Computed values

Q: What does SevenNet-l3i5 (machine-learned potential) give for ordered W0.5Mo0.5Si (Imm2)?
A: The bulk modulus B0 is 217 GPa.

Q: What does SOGGA11 give for IrAgCuAl (F-43m)?
A: The bulk modulus B0 is 166 GPa.